Calculated properties

zinc and tungsten co-doped Hf0.5Zr0.5O2, antipolar orthorhombic phase (Pbca), at 6.25% and 6.25% of cation sites, respectively, relaxed lattice parameters and positions (zero stress), one Hf14Zr14Zn2W2O64 SQS, no configurational averaging
functional: r²SCAN
remark: not checked against measurements
pseudocubic short-axis length: 5.007 Å
intermediate pseudocubic lattice parameter: 5.070 Å
longest pseudocubic lattice constant: 5.228 Å